La2Pd5Pt3Al6 [Pm] / mBEEF (remark: doubtful: it includes the strain energy of another functional's geometry) / mixing enthalpy with respect to R-3m LaPt4Al3 and R-3m LaPd4Al3 29.10 meV per atom